Computed values

formula	symmetry	case	theory	remark	result
one Co atom on a perfect, vacancy-free 1T-PtS2 ML sheet (freestanding)	-	-	r2SCAN+rVV10	this method missed its lab check	binding energy (at its deepest site, against the free atom, positive if bound) 3.22 eV; energy relative to the free atom (at the transition state for passing through) -0.79 eV; energy relative to bulk Co (at its deepest site) 1.67 eV; energy relative to bulk Co (at the transition state for passing through) 4.11 eV
one Ag atom on free-standing graphene with a four-atom hole (one C and its three neighbours)	-	-	HSE06+rVV10 on r2SCAN+rVV10 geometries	the same calculation in r2SCAN+rVV10 missed its lab check	binding energy (at its deepest site, against the free atom, positive if bound) 0.94 eV; energy relative to the free atom (at the transition state for passing through) -1.03 eV; energy relative to an adatom on the pristine sheet (at its deepest site) -0.76 eV; energy relative to an adatom on the pristine sheet (at the transition state for passing through) -0.85 eV
one Mo atom on free-standing graphene with a 21.8° tilt boundary of pentagons and heptagons	-	-	HSE06+rVV10 on r2SCAN+rVV10 geometries	the same calculation in r2SCAN+rVV10 missed its lab check	binding energy (at its deepest site, against the free atom, positive if bound) 0.69 eV; energy relative to the free atom (at the transition state for passing through) 4.53 eV; energy relative to an adatom on the pristine sheet (at its deepest site) -0.42 eV; energy relative to an adatom on the pristine sheet (at the transition state for passing through) 4.80 eV
Ti on free-standing graphene with an O_4 divacancy (O substituting rim carbons)	-	-	r2SCAN+rVV10	this method missed its lab check; a lower state that displaces an atom of the sheet isn't counted	binding energy (at its deepest site, against the free atom, positive if bound) 4.22 eV; energy relative to bulk Ti (at its deepest site) 0.65 eV; energy relative to an adatom on the pristine sheet (at its deepest site) -2.72 eV
Al	Fm-3m	Ru-H pair (Ru on Al's site and interstitial H), 108-site supercell, 1.68 Å apart, sharing 4 host neighbours, H beside 5 Al	r2SCAN	not checked against measurements	binding energy (positive if they attract) -0.052 eV
lone iridium atom on a free-standing one-layer 1H-MoSe2 membrane with one vacant Se column (two Se atoms missing)	-	-	rev-vdW-DF2 on r2SCAN+rVV10 geometries	the same calculation in r2SCAN+rVV10 missed its lab check	binding energy (at its deepest site, against the free atom, positive if bound) 5.71 eV; energy relative to the free atom (at the transition state for passing through) -5.21 eV; energy relative to an adatom on the pristine sheet (at its deepest site) -2.55 eV; energy relative to an adatom on the pristine sheet (at the transition state for passing through) -2.05 eV
cubic Cu	No. 225	interstitial carbon atom paired with a substitutional sulfur atom on the copper site, 108-site supercell, pair distance 3.43 Å, no shared host neighbors, C coordinated to 6 Cu	r2SCAN	not checked against measurements	binding energy (positive if they attract) 0.095 eV
one K atom on free-standing monolayer h-BN with a 21.8° tilt boundary of pentagons and heptagons, with N-N bonds	-	-	HSE06+rVV10 on r2SCAN+rVV10 geometries	the same calculation in r2SCAN+rVV10 missed its lab check	binding energy (at its deepest site, against the free atom, positive if bound) -0.03 eV; energy relative to the free atom (at the transition state for passing through) 7.54 eV; energy relative to an adatom on the pristine sheet (at its deepest site) 0.22 eV; energy relative to an adatom on the pristine sheet (at the transition state for passing through) 7.73 eV
one Rh adatom on freestanding monolayer h-BN with a ring vacancy of six atoms	-	-	rev-vdW-DF2 on r2SCAN+rVV10 geometries	the same calculation in r2SCAN+rVV10 missed its lab check	binding energy (at its deepest site, against the free atom, positive if bound) 6.42 eV; energy relative to an adatom on the pristine sheet (at its deepest site) -5.09 eV
one W atom on free-standing monolayer 1H-MoS2 with one S vacancy in the upper face	-	-	RPBE on r2SCAN+rVV10 geometries	the same calculation in r2SCAN+rVV10 missed its lab check; a lower state that displaces an atom of the sheet isn't counted	binding energy (at its deepest site, against the free atom, positive if bound) 3.96 eV; energy relative to an adatom on the pristine sheet (at its deepest site) -2.65 eV
cubic Co	No. 225	pair of substitutional manganese atoms on the Co sublattice, 108-site supercell, 4.98 Å apart, on lattice sites 4.97 Å apart, sharing 1 host neighbour, parallel moments	RPBE on rescaled r2SCAN geometries	the same calculation in r2SCAN missed its lab check on indium's pairs in Cu and Ag	binding energy (positive if they attract) -0.011 eV
lone titanium atom on a free-standing one-layer 1H-MoS2 membrane with a small pore of two neighbouring missing S columns	-	-	HSE06+rVV10 on r2SCAN+rVV10 geometries	the same calculation in r2SCAN+rVV10 missed its lab check	binding energy (at its deepest site, against the free atom, positive if bound) 5.45 eV; energy relative to the free atom (at the transition state for passing through) -3.55 eV; energy relative to an adatom on the pristine sheet (at its deepest site) -3.23 eV; energy relative to an adatom on the pristine sheet (at the transition state for passing through) -1.32 eV
lone vanadium (V) atom on free-standing monolayer hexagonal BN with a single B vacancy whose 3 surrounding atoms are O-substituted	-	-	RPBE on r2SCAN+rVV10 geometries	the same calculation in r2SCAN+rVV10 missed its lab check	binding energy (at its deepest site, against the free atom, positive if bound) 0.16 eV; energy relative to the free atom (at the transition state for passing through) 1.44 eV; energy relative to an adatom on the pristine sheet (at its deepest site) 0.12 eV; energy relative to an adatom on the pristine sheet (at the transition state for passing through) 1.72 eV
single Ta atom on suspended single-layer 1H-MoS2 with one V_S in the top face	-	-	r2SCAN+rVV10	this method missed its lab check; a lower state that displaces an atom of the sheet isn't counted	binding energy (at its deepest site, against the free atom, positive if bound) 6.29 eV; energy relative to bulk Ta (at its deepest site) 2.01 eV; energy relative to an adatom on the pristine sheet (at its deepest site) -3.17 eV
one Ga atom on free-standing monolayer 1H-TaS2 with one S vacancy in the upper face	-	-	r2SCAN+rVV10 on rev-vdW-DF2 geometries	this method missed its lab check; noisy, as this method makes the sheet falsely magnetic; a site away from the opening is lower	binding energy (at its deepest site, against the free atom, positive if bound) 2.80 eV; energy relative to an adatom on the pristine sheet (at its deepest site) 0.27 eV
one Nb atom on a perfect, vacancy-free 1T-ZrS2 ML sheet (freestanding)	-	-	rev-vdW-DF2 on r2SCAN+rVV10 geometries	the same calculation in r2SCAN+rVV10 missed its lab check; may not be converged	binding energy (at its deepest site, against the free atom, positive if bound) 5.78 eV; energy relative to the free atom (at the transition state for passing through) -3.56 eV